dielectric-dependent r2SCAN hybrid on r2SCAN geometries run on Si [Fd-3m], interstitial Ti at the Frank partial of vacancy type, Burgers vector 1/3⟨111⟩, line along ⟨110⟩, fault plane (111), core structure: 5/7 ring, with every atom fourfold, one defect per 15.4 Å of line (remark: the same calculation in r2SCAN missed its lab check) finished: dislocation binding energy of the defect with charge +1, positive if attractive = 0.61 eV
r2SCAN meta-GGA run on silicon carbide (SiC) [F-43m], F interstitial at the perfect screw dislocation, Burgers vector 1/2⟨110⟩, line along ⟨110⟩, core structure: glide set, reconstructed with a double period, one defect per 12.3 Å of line (remark: this method missed its lab check in Si) finished: defect–dislocation interaction energy, attraction counted as positive, Fermi energy 0.28 eV above the valence band edge = 6.20 eV, defect–dislocation interaction energy, attraction counted as positive, Fermi energy 1.72 eV above the valence band edge = 4.19 eV